F interstitial in an amorphous In-Ga mixed oxide (In:Ga = 3:1 by moles of metal), at a site where it rests at charge -1 as a fluoride ion, with F bonded to In at 2.20 Å, In at 2.24 Å, Fermi level at the conduction band minimum, against ½F2 | HISS (remark: a learned potential made the glass; not checked against measurements; one site in one model) | formation energy (charge -1): -3.63 eV